When CdTe (cubic, F-43m) is measured, the electron affinity is 4.28 eV. PBEsol predicts that the (001) surface of CdTe in No. 62 (15.3 Å thick layer) has an EA of 4.27 eV.

r2SCAN+D3(BJ)-ATM gives Sb incorporated on the P sublattice in a sheet of AgP2S6V (1 of 4 replaced) (remark: not the ground state; doubtful) an EA of 5.64 eV.

optPBE-vdW gives the (11-20) surface of AlAs4In3 in No. 156 (8.4 Å thick layer) an EA of 4.18 eV.

PBEsol gives the (100) surface of BaCaZnP2 in Cmc21 (6.3 Å film) an EA of 2.91 eV.

PBEsol predicts that the (100) surface of Po3Ra in No. 127 (12.3 Å thick layer) has an EA of 3.95 eV.

r2SCAN predicts that the (010) surface of Br5Na3Rb2 in No. 12 (8.9 Å thick layer) has an EA of 1.58 eV.

PBEsol gives the (11-20) surface of AlP3 in No. 166 (10.6 Å thick layer) an EA of 4.93 eV.

HLE16 predicts that the (010) surface of CdPb3SSe3 in No. 8 (4.2 Å thick layer) has an EA of 3.41 eV.

PBEsol predicts that the (110) surface of Cs2ZrCl4Br2 in C2/m (12.7 Å film) has an EA of 2.79 eV.

TASK predicts that an ultrathin sheet of CaHI in No. 129 (2 monolayers) has an EA of 1.76 eV.

SCAN+rVV10 gives the (11-20) surface of As2MgO6 in No. 162 (4.8 Å thick layer) an EA of 5.43 eV.

WC predicts that the (010) surface of O6SbScSr2 in No. 14 (5.7 Å thick layer) has an EA of 1.95 eV.

SG4 predicts that an ultrathin sheet of F2NbS2 in No. 2 (1 ML) has an EA of 3.55 eV.

rev-vdW-DF2 predicts that an ultrathin sheet of BiGeSbTe4 in No. 12 (2 monolayers) has an EA of 4.40 eV.

PBEsol predicts that the (010) surface of SnGe4Te5 in Cm (4.2 Å film) has an EA of 4.05 eV.

r2SCAN-L gives the (110) surface of Se8Sn2Zr3 in No. 12 (20.0 Å thick layer) an EA of 4.38 eV.

HISS predicts that the (101) surface of scheelite O4SrW in No. 88 (9.8 Å thick layer) has an EA of 0.77 eV.

vdW-DF-cx predicts that the (110) surface of SrGeN2 in I-42d (6.0 Å film) has an EA of 1.82 eV.

r2SCAN+D3(BJ) predicts that the (010) surface of CdCu2GeSTe3 in No. 8 (12.7 Å thick layer) has an EA of 4.43 eV.

r2SCAN+SOC gives the (110) surface of Te4Ti3 in No. 12 (7.1 Å thick layer) an EA of 4.57 eV.

mTASK predicts that the (11-20) surface of BiLuO2 in No. 166 (3.4 Å thick layer) has an EA of 3.15 eV.

PBEsol predicts that the (010) surface of S2SeTe2Zn5 in No. 8 (6.0 Å thick layer) has an EA of 3.75 eV.

PBEsol predicts that the (11-20) surface of Br2INa in No. 194 (6.9 Å thick layer) has an EA of 4.33 eV.

rVV10 gives an ultrathin sheet of Ag2I6Te in No. 162 (4 monolayers) an EA of 4.89 eV.